| crystal | space group | system | experiment | theory | remark | result |
|---|---|---|---|---|---|---|
| Ta2SeS3 | No. 156 | - | - | SevenNet-l3i5 (machine-learned potential) | doubtful: it includes the strain energy of another functional's geometry | ΔE_mix vs. P-3m1 TaSe2 and P-3m1 TaS2 1.168 meV/atom |
| MnBiFeRuO6 | No. 146 | - | - | CHGNet 0.3.0 (machine-learned potential) | not the ground state | average volume per atom 12.0 Å³/atom |
| HfN | No. 186 | (11-20) surface, 5.2 Å thick film | bulk HfN (Fm-3m): band gap = 0 eV (a metal, no gap) | DFT-PBE | - | calculated energy band gap 0.00 eV |
| HfCoNiSi2 | No. 119 | - | - | MACE-MPA-0 (machine-learned potential) | without LO-TO splitting | highest optical phonon frequency at Γ 478 cm^-1 |